DFT results

Q: What does rev-vdW-DF2 give for SnBiSbS4 in R3m?
A: The volume is 25 Å^3/atom.

Task: estimate the PBEsol result for GeSi5N8 in Pm (-1% biaxial strain parallel to (001)).
Answer: longest Si–X distance (X = first-shell neighbor) 1.756 Å and out-of-plane strain normal to (001) 0.747 %